Q: What does hybrid DFT (HSE06) give for P on Si's site with added H near the interface of Si2N2O on Si(001) (3.5 Å into the Si from interface 1) (remark: one site in one model)?
A: The net spin moment (charge state 0) is 0.00 μB.

Q: What does hybrid DFT (HSE06) give for C on O's site with added F near the interface of amorphous SiO2 on amorphous InGaZnO4 (model 2) (1.9 Å into the amorphous InGaZnO4 from interface 1) (remark: one site in one model; its depth differs with its charge)?
A: The net spin moment (charge state +5) is 0.00 μB.

Q: What does hybrid DFT (HSE06) give for V_O near the orthorhombic HfO2(100)/amorphous SiO2 interface (4.4 Å into the amorphous SiO2 from interface 1, at a site bonded to 2 Si) (remark: one site in one model)?
A: The net spin moment (charge state 0) is 0.00 μB and the shortest distance across the vacancy, Si-Si (charge state 0) is 2.52 Å.

Q: What does hybrid DFT (HSE06) give for H_i point defect near the interface of a-Al2O3 on a-SiO2 (3.0 Å into the amorphous Al2O3 from interface 1, bonded to 1 O at charge +1, bonded to 2 Al at charge -1) (remark: one site in one model)?
A: The net spin moment (charge state -1) is 0.00 μB, the length of the H atom's shortest bond, to Al (charge state -1) is 1.752 Å and the intrinsic atomic orbital (IAO) charge of the H atom (charge state -1) is -0.25 e.

Q: What does hybrid DFT (HSE06) give for a Si vacancy near the interface of HfO2/SiO2 on (110)-oriented Si (4.4 Å into the Si from interface 1, the upper (110) face of Si against SiO2, at a site bonded to 4 Si) (remark: one site in one model)?
A: The net spin moment (charge state -2) is 0.00 μB and the shortest distance across the vacancy, Si-Si (charge state -2) is 2.67 Å.

Q: What does hybrid DFT (HSE06) give for isolated zinc adatom on an unsupported 2H-MoS2 monolayer (remark: such sites, shapes and spins missed their lab check)?
A: The net spin moment (charge +1) is 1 μB, the distance from the Zn atom to its nearest neighbour, S (charge +1) is 2.55 Å, the height of the Zn atom above the sheet's outer atomic plane (charge +1) is 1.78 Å, the Bader charge of the Zn atom (charge +1) is 0.67 e, the net spin moment (charge 0) is 0.0 μB and the distance from the Zn atom to its nearest neighbour, S (charge 0) is 3.91 Å.

Q: What does hybrid DFT (HSE06) give for a three-N-backbonded Ga dangling bond plus OH near the interface between SiO2 and the polar faces of GaN (0.6 Å into the GaN from interface 1, the Ga face, (0001), of GaN against SiO2) (remark: one site in one model; the passivant also bonds to other atoms; its depth differs with its charge)?
A: The net spin moment (charge state +2) is 0.00 μB.

Task: estimate the hybrid DFT (HSE06) result for O-vacancy defect near the interface between Al2SiO5 and GaN(0001) (4.0 Å into the amorphous Al2SiO5 from interface 1, the Ga face, (0001), of GaN against Al2SiO5, at a site bonded to 2 Al + 1 Si) (remark: one site in one model).
Answer: net spin moment (charge state +1) 1 μB, shortest distance across the vacancy, Al-Al (charge state +1) 3.32 Å and largest Hirshfeld spin of one atom, on Al (charge state +1) 0.57 μB

Task: estimate the hybrid DFT (HSE06) result for substitutional N on an O site near the amorphous HfO2/amorphous InGa3Zn2O8 interface (1.9 Å into the amorphous HfO2 from interface 1, at a site bonded to 3 Hf + 1 Zn) (remark: one site in one model).
Answer: net spin moment (charge state +2) 1 μB, length of the N atom's shortest bond, to O (charge state +2) 1.344 Å, intrinsic atomic orbital (IAO) charge of the N atom (charge state +2) -0.46 e and largest Hirshfeld spin of one atom, on N (charge state +2) 0.59 μB

Q: What does hybrid DFT (HSE06) give for interstitial O near the interface of amorphous ZrO2 on amorphous Al2O3 (5.3 Å into the amorphous ZrO2 from interface 1, bonded to 3 Zr at charge +2, bonded to 3 Zr at charge -2) (remark: one site in one model)?
A: The net spin moment (charge state 0) is 0.00 μB, the length of the O atom's shortest bond, to O (charge state 0) is 1.418 Å and the intrinsic atomic orbital (IAO) charge of the O atom (charge state 0) is -0.45 e.

Task: estimate the hybrid DFT (HSE06) result for H at an O vacancy near the interface of SiO2 with Si-strained Si0.75Ge0.25(110) (0.3 Å into the amorphous SiO2 from interface 1) (remark: one site in one model).
Answer: net spin moment (charge state +1) 0.00 μB, length of the H atom's shortest bond, to Si (charge state +1) 1.623 Å and intrinsic atomic orbital (IAO) charge of the H atom (charge state +1) -0.18 e

Q: What does hybrid DFT (HSE06) give for an interstitial O atom near the interface of an Al2O3 layer on Ge(001) (0.6 Å into the Ge from interface 2, the lower (001) face of Ge against Al2O3, bonded to 2 Ge at charge 0, bonded to 1 Al + 2 Ge at charge -2) (remark: one site in one model)?
A: The net spin moment (charge state -2) is 0.00 μB, the length of the O atom's shortest bond, to Ge (charge state -2) is 1.851 Å and the intrinsic atomic orbital (IAO) charge of the O atom (charge state -2) is -0.86 e.

Q: What does hybrid DFT (HSE06) give for N_i point defect near the SiO2-on-Si3N4 interface (1.7 Å into the amorphous SiO2 from interface 1, bonded to 3 Si at charge +1, bonded to 2 Si at charge -3) (remark: one site in one model; the defect moves or rebonds away from this site; its depth differs with its charge)?
A: The net spin moment (charge state -2) is 1 μB, the length of the N atom's shortest bond, to Si (charge state -2) is 1.705 Å, the intrinsic atomic orbital (IAO) charge of the N atom (charge state -2) is -0.80 e and the largest Hirshfeld spin of one atom, on N (charge state -2) is 0.75 μB.

Q: What does hybrid DFT (HSE06) give for O-vacancy defect near the interface between GeO2 and Ge(111) (2.3 Å into the amorphous GeO2 from interface 1, at a site bonded to 2 Ge) (remark: one site in one model)?
A: The net spin moment (charge state +1) is 1 μB, the shortest distance across the vacancy, Ge-Ge (charge state +1) is 3.18 Å and the largest Hirshfeld spin of one atom, on Ge (charge state +1) is 0.28 μB.

Task: estimate the RPBE-D3(0) on r²SCAN+rVV10 geometries result for one N atom on free-standing graphene with a divacancy whose 4 rim atoms each carry one H (at the transition state for passing through).
Answer: net spin moment 1 μB

Q: What does hybrid DFT (HSE06) give for a Ga dangling bond (backed by three N) with added SH near the interface of Al2O3 on Al0.25Ga0.75N(0001) (0.8 Å into the Al0.25Ga0.75N from interface 1, the Ga face, (0001), of Al0.25Ga0.75N against Al2O3) (remark: one site in one model; the passivant also bonds to other atoms; its depth differs with its charge)?
A: The net spin moment (charge state +2) is 0.00 μB.